formula & symmetry & case & method & electron affinity [eV] \\
\hline
GaPSe4 & I-4 & (100) surface, 12.0 Å film & PBE & 4.52 \\
hafnium zirconate (HfZrO4) & I4_1/a & (110) surface plane, 5.4 Å slab & TPSS & 2.21 \\